With our DFT code (LDA), we obtain for hydrogen dissolved in W alloyed with 10 ppm Nb at 250 °C a trap's binding energy of 0.131 eV and a log10 of the permeability in mol/(m s Pa^½) of -15.44.
Calculations on hydrogen dissolved in W alloyed with 10 ppm Hf at 295 °C with VASP (PBEsol) yield a trap's binding energy of 0.212 eV, a log10 of the apparent D in m²/s of -8.388, a log10 of the apparent Sieverts' constant in mol/(m³ Pa^½) of -7.66 and a log10 of the permeability in mol/(m s Pa^½) of -16.05.
With VASP (PBEsol), we obtain for dissolved hydrogen in rhodium containing 100 parts per million palladium and held at 180 °C and +1.5 GPa (remark: positive pressure is hydrostatic tension) a trap's binding energy of 0.0373 eV, a log10 of the apparent D in m²/s of -12.33, a log10 of the apparent Sieverts' constant in mol/(m³ Pa^½) of -1.06 and a log10 of the permeability in mol/(m s Pa^½) of -13.38.
With PBE, we obtain for hydrogen dissolved in W alloyed with 10 ppm Ti at 295 °C a trap's binding energy of 0.322 eV.